First-principles data

[PBEsol] Y2C (Cmcm): formation enthalpy = -0.24 eV atom⁻¹
[r²SCAN] In3GaTeSe2S (Pm): formation enthalpy = -0.56 eV atom⁻¹
[PET-OMat-S (machine-learned potential)] CaCd3 (Pm-3m): formation enthalpy = -0.24 eV atom⁻¹ [experimental value: CaCd3 (phase not stated): formation enthalpy = -126 kJ/mol, or -0.3265 eV/atom]
[PBEsol] Ti6In2O (P-3m1): formation enthalpy = -0.81 eV atom⁻¹
[r2SCAN+SOC] TlAsS2 (R3m): formation enthalpy = -0.19 eV atom⁻¹
[HSE06] Ca2Mg2SiGe (Pmc21): formation enthalpy = -0.54 eV atom⁻¹
[PET-OMAD-S (machine-learned potential)] AuCNS (R3m): formation enthalpy = 0.46 eV atom⁻¹
[MS0] Rb2ThCl4IBr (Cm): formation enthalpy = -2.11 eV atom⁻¹
[optB86b-vdW] Li2ReBr4Cl2 (P-1) (remark: not the ground state; doubtful: it includes the strain energy of another functional's geometry): formation enthalpy = -1.19 eV atom⁻¹
[optB88-vdW] ZrWS3Se (P3m1): formation enthalpy = -1.12 eV atom⁻¹
[PBEsol] MgZn3Se3Te (Pmm2): formation enthalpy = -0.72 eV atom⁻¹
[MACE-MPA-0 (machine-learned potential)] LaPd2Ga (P63/mmc): formation enthalpy = -0.86 eV atom⁻¹